Simulation summary

| formula | functional | remark | thermochemical threshold energy at 0 K [eV] |
|---|---|---|---|
| the gas-phase dissociative electron attachment e⁻ + GeH3F → GeH2F + H⁻ | B2GP-PLYP-D3(BJ)//ωB97X-D3(BJ) | not checked against measurements | 3.01 |